DFT results

crystal & case & functional & remark & ΔG$_{rxn}$ at 25 °C [kJ/mol] \\
\hline
reaction HF + GeF$_{3}$(GeH$_{3}$) → GeF$_{4}$ + GeH$_{4}$ in aqueous solution & undissociated molecules at 1 mol/L in pure water, no explicit solvent & LC-ωPBE-D3(BJ)/SMD//B3LYP-D4 & checked against only a few measurements; the continuum hydrates HF too weakly & 32.8 \\
the aqueous reaction HF + Al(OH)2(NHAl(OH)2(H2O))(H2O) → Al(OH)2(NH2)(H2O) + AlF(OH)2(H2O) & undissociated molecules at 1 mol/L in pure water, no explicit solvent & ωB97M-V/C-PCM//B3LYP-D4 & checked against only a few measurements & -84.1 \\
reaction H$_{2}$O + Ge(SiH$_{3}$)$_{3}$(OSiH$_{3}$) → Ge(OH)(SiH$_{3}$)$_{2}$(OSiH$_{3}$) + SiH$_{4}$ in aqueous solution & undissociated molecules at 1 mol/L in pure water, no explicit solvent & DLPNO-CCSD(T)/CBS//B3LYP-D4 plus ωB97M-V/SMD solvation & checked against only a few measurements & -17.3 \\
reaction Si(OH)$_{2}$(OSiH$_{3}$)(CH$_{2}$CH$_{3}$) + H$_{2}$O → Si(OH)$_{3}$(CH$_{2}$CH$_{3}$) + SiH$_{3}$(OH) in aqueous solution & undissociated molecules at 1 mol/L in pure water, no explicit solvent & PBE0-D3(BJ)/SMD//B3LYP-D4 & checked against only a few measurements & 7.0 \\
reaction HF + Ge(OH)$_{3}$(OGeF$_{3}$) → GeF$_{4}$ + Ge(OH)$_{4}$ in aqueous solution & undissociated molecules at 1 mol/L in pure water, no explicit solvent & DLPNO-CCSD(T)/CBS//B3LYP-D4 plus ωB97M-V/SMD solvation & checked against only a few measurements; the continuum hydrates HF too weakly & -4.1 \\
reaction HF + SiCl(OH)$_{2}$(NHSiH$_{3}$) → SiH$_{3}$(NH$_{2}$) + SiFCl(OH)$_{2}$ in aqueous solution & undissociated molecules at 1 mol/L in pure water, no explicit solvent & PBE0-D3(BJ)/SMD//B3LYP-D4 & checked against only a few measurements; the continuum hydrates HF too weakly & -57.0 \\
the aqueous reaction H2O + GeH(OH)2(GeH3) → H2 + Ge(OH)3(GeH3) & undissociated molecules at 1 mol/L in pure water, no explicit solvent & ωB97M-V/C-PCM//B3LYP-D4 & checked against only a few measurements & -30.2 \\
reaction H$_{3}$PO$_{4}$ + SiH$_{2}$(OH)(OSiH$_{3}$) → P(O)(OH)$_{2}$(OSiH$_{2}$OH) + SiH$_{3}$(OH) in aqueous solution & undissociated molecules at 1 mol/L in pure water, no explicit solvent & LC-ωPBE-D3(BJ)/SMD//B3LYP-D4 & checked against only a few measurements & 9.8 \\